Computed values

crystal & space group & case & functional & remark & result \\
\hline
Ir$_5$Ta$_2$Si & Cmc2$_1$ & - & DFT (r2SCAN) & - & net magnetic moment μ 0.00 Bohr magnetons per atom \\
Ag2BeSiO4 & I-4 & (101) surface & DFT (r2SCAN) & may be polar & surface energy per unit area 0.87 J/m^2 \\
NiZn2Al & P4/mmm & - & DFT (r2SCAN) & - & average volume per atom 12.8 Å³ per atom \\
Bi$_2$Cr$_2$Ca & I4/mmm & - & DFT (r2SCAN) & - & net magnetic moment μ 0.00 Bohr magnetons per atom \\